At the PET-OMat-S (machine-learned potential) level, Ni3Fe (space group Pmmn, #59) (+3% (001) biaxial strain) shows a strain energy per atom of 19.45 meV atom⁻¹ and an average in-plane stress (tensile positive) of 9.039 GPa.
According to PET-OMat-S (machine-learned potential), LaTeCl (space group P4/nmm, #129) (under uniaxial strain of -1.2% in the [110] direction) has a strain energy per atom of 1.144 meV atom⁻¹ and a uniaxial stress σ (positive in tension) of -1.074 GPa.
According to PET-OMAD-S (machine-learned potential), ordered Mg0.25Zn0.75O (space group Amm2, #38) (uniaxial [100] strain of +2%, laterally clamped) has a strain energy per atom of 3.414 meV atom⁻¹ and a uniaxial stress σ (positive in tension) of 4.386 GPa.
According to SevenNet-0 (machine-learned potential), rock-salt MgO (+2.4% (001) biaxial strain) has a strain energy per atom of 7.867 meV atom⁻¹ and an average in-plane stress (tensile positive) of 5.313 GPa.
At the DFT (PBEsol) level, YRh3C (space group Pm-3m, #221) (under uniaxial strain of +3% in the [111] direction) shows a strain energy per atom of 8.716 meV atom⁻¹ and a uniaxial stress σ (positive in tension) of 6.728 GPa.
At the DFT (PBE) level, ordered Ge0.5Si0.5O2 (space group C2, #5) (+1.5% (001) biaxial strain) shows a strain energy per atom of 1.377 meV atom⁻¹ and an average in-plane stress (tensile positive) of 1.010 GPa.
According to PET-OMat-S (machine-learned potential), a sheet of SnCuO2 (uniaxial strain of -1.6% parallel to the shortest primitive vector) has a strain energy per atom of 1.364 meV atom⁻¹ and a uniaxial stress as force per unit width (positive for tension) of -0.765 N/m.
At the DFT (PBEsol) level, ordered Hg0.25Zn0.75S0.5Te0.5 (space group P3m1, #156) (-0.5% (0001) biaxial strain) shows a strain energy per atom of 0.459 meV atom⁻¹ and an average in-plane stress (tensile positive) of -0.496 GPa.
At the GFN1-xTB (tight binding) level, hcp Ru (space group P63/mmc) (-1.2% biaxial strain in the (11-20) plane) shows a strain energy per atom of 6.421 meV atom⁻¹ and an average in-plane stress (tensile positive) of -6.307 GPa.
According to SevenNet-0 (machine-learned potential), MgLa2O4 (space group I4/mmm) (+2.4% uniaxial strain along [110]) has a strain energy per atom of 3.524 meV atom⁻¹ and a uniaxial stress σ (positive in tension) of 3.382 GPa.
According to PET-OMat-S (machine-learned potential), Mg14SnSb (space group Amm2) (-2.4% biaxial strain in the (001) plane, other dimensions held) has a strain energy per atom of 8.010 meV atom⁻¹ and an average in-plane stress (tensile positive) of -2.476 GPa.
According to PET-OMat-S (machine-learned potential), ordered Sn0.25Si0.25Ge0.5 (space group R3m, #160) (under biaxial strain of +1% in the (10-10) plane, other dimensions fixed) has a strain energy per atom of 2.058 meV atom⁻¹ and an average in-plane stress (tensile positive) of 1.271 GPa.
At the DFT (PBEsol) level, a sheet of BiSbSe2Te (under an in-plane biaxial strain of +1.5%) shows a strain energy per atom of 3.265 meV atom⁻¹ and an average in-plane stress (tensile positive) of 1.164 N/m.
At the MACE-MPA-0 (machine-learned potential) level, In4GaP2As3 (space group R3m) (+1% biaxial strain in the (11-20) plane) shows a strain energy per atom of 1.782 meV atom⁻¹ and an average in-plane stress (tensile positive) of 1.035 GPa.
According to PET-OMat-S+D3(BJ) (machine-learned potential), In2GaSb3 (space group Cc, #9) (+0.5% (010) biaxial strain) has a strain energy per atom of 0.421 meV atom⁻¹ and an average in-plane stress (tensile positive) of 0.407 GPa.
At the MACE-MPA-0 (machine-learned potential) level, a sheet of MnGaAlS4 (+1.5% in-plane uniaxial strain perpendicular to the shortest lattice vector) shows a strain energy per atom of 1.002 meV atom⁻¹ and a uniaxial stress as force per unit width (positive for tension) of 1.254 N/m.
At the PET-OMAD-S (machine-learned potential) level, MgLaTl (space group P-62m, #189) (uniaxial [11-20] strain of +1.6%, laterally clamped) shows a strain energy per atom of 0.980 meV atom⁻¹ and a uniaxial stress σ (positive in tension) of 0.860 GPa.
According to PBE+D3(BJ), ZrSiTe (space group P4/nmm, #129) (under biaxial strain of +1% in the (100) plane, other dimensions fixed) has a strain energy per atom of 2.561 meV atom⁻¹ and an average in-plane stress (tensile positive) of 1.974 GPa.
At the DFT (r2SCAN) level, FeB2 (space group Pnma, #62) (+1% (010) biaxial strain) shows a strain energy per atom of 3.021 meV atom⁻¹ and an average in-plane stress (tensile positive) of 6.876 GPa.
According to DFT (r2SCAN), TiV3O6 (space group R3, #146) (+0.5% (0001) biaxial strain) (remark: doubtful: it includes the strain energy of another functional's geometry) has a strain energy per atom of -3.352 meV atom⁻¹.
According to PET-OMat-S (machine-learned potential), Zr2Nb3C2N3 (space group R3m, #160) (+1% (11-20) biaxial strain) has a strain energy per atom of 3.329 meV atom⁻¹ and an average in-plane stress (tensile positive) of 4.521 GPa.
At the DFT (PBEsol) level, ordered Ba0.5Sr0.5F2 (space group P4/nmm, #129) (+0.5% (001) biaxial strain) shows a strain energy per atom of 0.142 meV atom⁻¹ and an average in-plane stress (tensile positive) of 0.565 GPa.
According to DFT (r2SCAN), phenacite-type Ge3N4 (under uniaxial strain of -1.6% in the [0001] direction) has a strain energy per atom of 4.021 meV atom⁻¹ and a uniaxial stress σ (positive in tension) of -6.609 GPa.
At the PET-OMat-S+D3(BJ) (machine-learned potential) level, ordered Cd0.5Zn0.5PS3 (space group C2, #5) (+2% (001) biaxial strain) shows a strain energy per atom of 6.568 meV atom⁻¹ and an average in-plane stress (tensile positive) of 2.454 GPa.
At the DFT (PBE) level, zinc-blende ZnS (space group F-43m) (+0.75% shear strain between [001] and [110]) shows a strain energy per atom of 0.173 meV atom⁻¹ and a τ of 0.345 GPa.
At the DFT (PBEsol) level, Si8Ge7C (space group F-43m, #216) (+2% (001) biaxial strain) (remark: doubtful) shows a strain energy per atom of 6.917 meV atom⁻¹.
At the revPBE level, YSc7N8 (space group P2/m, #10) (-3% (001) biaxial strain) shows a strain energy per atom of 31.16 meV atom⁻¹ and an average in-plane stress (tensile positive) of -14.47 GPa.
According to PBE+D3(BJ), Bi3SbTe6 (space group Pm, #6) (+4.5% (001) biaxial strain) has a strain energy per atom of 24.07 meV atom⁻¹ and an average in-plane stress (tensile positive) of 2.467 GPa.
According to DFT (PBEsol), KLaRu2O6 (space group Amm2, #38) (+3% (001) biaxial strain) has a strain energy per atom of 22.74 meV atom⁻¹ and an average in-plane stress (tensile positive) of 9.929 GPa.
According to DFT (PBE), zinc-blende HfC (space group F-43m) (+1.5% uniaxial strain along [001]) has a strain energy per atom of 0.470 meV atom⁻¹ and a uniaxial stress σ (positive in tension) of 0.726 GPa.
At the SevenNet-0 (machine-learned potential) level, Al2PBi (space group P3m1, #156) (+0.8% (11-20) biaxial strain) shows a strain energy per atom of 0.831 meV atom⁻¹ and an average in-plane stress (tensile positive) of 0.643 GPa.
At the DFT (r2SCAN) level, a sheet of ordered PdTe0.5Se0.5S (under an in-plane biaxial strain of -1%) (remark: doubtful: it includes the strain energy of another functional's geometry) shows a strain energy per atom of -0.674 meV atom⁻¹.